Computed values

Compound	Space group	Method	N 2p orbital occupancy per atom	DOS-weighted average of E − E_VBM over occupied N 2p states [eV]	H 1s orbital occupancy per atom	DOS-weighted average of E − E_VBM over occupied H 1s states [eV]	S 3p orbital occupancy per atom	DOS-weighted average of E − E_VBM over occupied S 3p states [eV]
C8H28Cu2N12O6S6	P-1, No. 2	r²SCAN+rVV10	3.9	-6.96	0.4	-9.17	4.4	-3.24